First-principles data

At the DFT-PBEsol level, monoclinic ordered Ga₀.₄Al₀.₆As (space group Cm) (at 2 GPa) shows a V/N of 22 Å³/atom.
At the DFT-r2SCAN level, Ba3PbZr2O9 (space group P-3m1) shows an enthalpy of formation of -3.0 eV atom⁻¹.
According to optPBE-vdW, orthorhombic HgBe₃S₂Se₂ (space group Fmm2) has an effective mass of electrons of 0.25 m_e.
At the DFT-r2SCAN level, trigonal ordered Mg₀.₅Zn₀.₅O (space group P3̄m1) shows a lattice parameter along the a axis of 2.996 angstrom, a c-axis lattice parameter of 14.69 angstrom, a mass per unit volume of 5.310 g/cm3, an average nearest-neighbor distance ⟨dNN⟩ of 2.113 angstrom, a shortest center-to-vertex distance in the O coordination polyhedron of 2.094 angstrom and a longest O bond length in the first coordination shell of 2.140 angstrom.
At the DFT-PBEsol level, HfV3C4 (space group Pm-3m) shows a polycrystalline longitudinal sound velocity of 8.385 km s⁻¹, an isotropic aggregate VS of 5.059 km s⁻¹ and a Debye temperature derived from elastic moduli of 781.2 K.
At the DFT-r2SCAN level, cubic Al₈As₇N (space group F4̄3m) shows a V/N of 21 Å³/atom.
At the MS0 level, cubic SnOsTaLi (space group F4̄3m) shows a harmonic average of the effective mass of holes over crystal directions of 0.475 m_e.
According to PET-MAD-S 1.6 (machine-learned potential), MgTiRuIr (space group F-43m) (+2% biaxial strain in the (111) plane) has a strain energy Es of 10.40 meV atom⁻¹ and an average of the two in-plane principal stresses (tension taken as positive) of 5.617 GPa.
At the DFT-PBEsol level, orthorhombic cadmium titanate (CdTiO₃) (space group Cmc2₁) (keeping the ZnTiO₃ lattice) shows a softest optical mode frequency at q = 0 (negative if unstable) of 76.90 cm^-1, an average high-frequency dielectric constant of 6.802 and a n∞ (orientational average) of 2.608.
According to DFT-PBEsol, orthorhombic calcium orthogermanate (Ca₂GeO₄) (space group Pbam) has a softest optical mode frequency at q = 0 (negative if unstable) of 80.38 cm^-1, an average high-frequency dielectric constant of 4.034 and a n∞ (orientational average) of 2.008.
At the DFT-r2SCAN level, orthorhombic AuCs₂As (space group Cmcm) (+0.75% (001) biaxial strain) (remark: doubtful) shows an average high-frequency dielectric constant of 6.326 and a n∞ (orientational average) of 2.515.
According to HSE06+D3(BJ), NaCdI3 (space group C2/m) has a calculated minimum direct band gap of 3.275 eV.
According to DFT-r2SCAN, monoclinic Cd₃ZnSSe₂Te (space group Cm) (+3% strain along [010], no Poisson relaxation) has a calculated VBM–CBM gap of 1.0 eV.
According to DFT-HSE06, hexagonal diamond silicon (space group P6₃/mmc) has a lattice parameter along the a axis of 3.831 angstrom, a c-axis lattice parameter of 6.329 angstrom, a mass per unit volume of 2.319 g/cm3, an average nearest-neighbor distance ⟨dNN⟩ of 2.351 angstrom, a shortest center-to-vertex distance in the Si coordination polyhedron of 2.351 angstrom and a longest Si bond length in the first coordination shell of 2.369 angstrom. When it is measured, a = 3.8, c = 6.28 Å (Si(IV), hexagonal hP4, 293 K, metastable phase). When Si (diamond, Fd-3m) is measured, the density is 2.329 g/cm³ (300 K).
At the PET-OMat-S (machine-learned potential) level, hexagonal ZnHf₂C (space group P6₃/mmc) shows a second-order elastic constant C44 of 50.62 GPa, a Hill-averaged Poisson ratio of 0.258, a polycrystalline longitudinal sound velocity of 4.425 km s⁻¹, an isotropic aggregate VS of 2.526 km s⁻¹ and a Debye temperature derived from elastic moduli of 327.9 K.
According to DFT (LDA), La2CuSi (space group Pmm2) has an electronic density of states near the Fermi level (within about 0.2 eV) of 0.776 states/eV per atom and a Fermi-surface average of vF of 2.486 10⁵ m/s.
According to DFT-PBEsol, tetragonal InScY₂N₄ (space group P4/mmm) (-1% (001) biaxial strain) has a V/N of 13 Å³/atom.
At the PET-OMAD-S (machine-learned potential) level, W2SeO5 (space group I4/mmm) shows an incompressibility of 196 GPa.
According to DFT-HSE06, trigonal InGa₅N₆ (space group P3m1) (remark: doubtful: it includes the strain energy of another functional's geometry) has an enthalpy of formation of -0.4 eV atom⁻¹.
At the DFT-HSE06 level, orthorhombic Pb₂Cd₂S₃Se (space group Pmm2) shows a calculated minimum direct band gap of 1.733 eV.
According to DFT-r2SCAN, rhombohedral In₅N₂AsSb₂ (space group R3m) has a V/N of 25 Å³/atom.
According to PBEsol+SOC, NaRuO3 (space group P21/m) has an electronic density of states near the Fermi level (within about 0.2 eV) of 0.511 states/eV per atom, a highest spin moment of any atom of 0.577 Bohr magnetons and a maximum absolute m_orb over all atomic sites of 0.020 Bohr magnetons.
At the DFT-PBEsol level, Li2CdSnS4 (space group I-42m) (+3% biaxial strain in the (001) plane) shows an ε(0) of 9.
According to PBEsol0, Ba3Hf2PbO9 (space group P-3m1) (remark: without LO-TO splitting) has a highest optical phonon frequency at Γ of 818 cm^-1.